ZnH₂C₄O₄ [C2/c], hole-type charge carriers by r²SCAN + spin-orbit coupling (remark: The holes are so heavy that they may hop rather than move in bands, which the calculation assumes) => maximum power factor divided by relaxation time at room temperature 9.1 ×10¹⁰ W/(m K² s), maximum power factor divided by relaxation time at 600 K 11 ×10¹⁰ W/(m K² s), maximum power factor divided by relaxation time at 900 K 11 ×10¹⁰ W/(m K² s)